DFT results

amorphous InGaZnO4 (cooled at 270 K/ps), In atom (bonded to 5 O at 2.04 to 2.26 Å), defect-free, quenched sample 4; r2SCAN with semicore states (remark: such values missed their lab check, which had only other elements; a learned potential made the glass); quadrupole coupling constant C_Q of ¹¹⁵In: -214 MHz